DFT results

We ran r2SCAN meta-GGA on an O atom (bonded to 4 Ga at 1.88 to 2.04 Å) in amorphous Ga-Zn oxide (Ga:Zn = 5:1) (defect-free, quenched sample 3) (remark: such values missed their lab check; a learned potential made the glass; the sign means little, as η is near 1) and found that its ¹⁷O C_Q is 2.69 MHz and its EFG tensor asymmetry is 0.92.

We ran HSE06 on r²SCAN geometries on 4H-SiC (P63mc) with Tl on 6.25% of the Si sites (3.0×10²¹ cm⁻³) (periodic array of neutral dopants, site beside 4 C (hexagonal), at the undoped r2SCAN lattice, site symmetry 3m, no spin-orbit coupling) (remark: not checked against measurements; another form is close in energy, and other methods may prefer it; the conduction band edge is ill-defined) and found that its shift on doping of the fourth-lowest level into which the conduction band edge splits (minority spin) is 0.709 eV and its spectral weight of the fourth-lowest level into which the conduction band edge splits (minority spin) is 10 %.

When Al(N(CH3)2)(acac) adsorbed on Al-terminated NiAl(100) (acac: acetylacetonate) is calculated with rev-vdW-DF2, the intra-adsorbate Al–N bond length is 1.79 Å and the intra-adsorbate C–N bond length is 1.45 Å.

When CCCH₂CH₂CHO on Ir(100) is calculated with rev-vdW-DF2 (remark: this method missed its lab check), the reaction energy to form it from the gases CH₄, H₂O and H₂ is 3.99 eV.

We ran HSE06 ΔSCF on r²SCAN+rVV10 geometries on a surface N atom (bonded to 3 Ga, and to Al of the adsorbate; level with the adsorbate-free surface's top heavy atom; one of 2 alike) beside intact adsorbed AlCl3 on pristine GaN (101̄0) facet (coverage = 1.01/nm2) (remark: its lab check passed, but had no case like this; at best metastable, as a reacted form is lower) and found that its N 1s binding energy (referenced to the vacuum level of the adsorbate-free surface, calibrated to one measured line) is 401.82 eV and its ΔEB(N 1s) relative to the substrate line is 0.04 eV.

We ran r²SCAN ΔSCF on r²SCAN+rVV10 geometries on a Si atom (in H2ISi; bonded to 2 H and I, and to Cl of the surface) of reacted SiH2I2 (split into ClH2ISi (with Cl from the slab, with no bond to the surface) and I (on Ge)) on Si0.5Ge0.5(100)-(2×1), with one Cl on each dimer atom (coverage 0.82 per nm²) (remark: not checked against measurements; one random arrangement of the alloy; other products may be lower) and found that its EB(Si 2p3/2) − EB(Si 2p3/2, Si bonded to 2 H and 2 I in SiH₂I₂ gas) is -0.74 eV, its Si 2p3/2 core-level shift in the initial-state approximation, referenced to Si with 2 H and 2 I bonded neighbours in gaseous SiH₂I₂ is 0.09 eV and its final-state component of the Si 2p3/2 CLS vs Si bonded to 2 H and 2 I in SiH₂I₂(g) is -0.83 eV.

We ran r²SCAN+rVV10//rev-vdW-DF2 on NH₂NH adsorbed on Ru(101̄5) precovered with 0.6 cymene per nm² (1.69 nm² cell, cymene: p-cymene) (remark: the same calculation in rev-vdW-DF2 missed its lab check on clean surfaces; the search may have missed a lower arrangement of the layer; the clean surface was searched harder than the layer; the clean surface's cell may differ in width) and found that its change in adsorption energy relative to the clean surface (positive = weaker binding) is 0.33 eV.

When a Ga dangling bond (backed by three N) with added SH near the interface of SiO2 on the polar faces of GaN (0.7 Å into the GaN from interface 1, the Ga face, (0001), of GaN against SiO2) is calculated with HSE06 hybrid DFT (remark: one site in one model; its depth differs with its charge; this method missed its lab check), the isotropic hyperfine coupling constant A_iso of the 33S nucleus with the most spin density, charge state +1 is 41.3 MHz.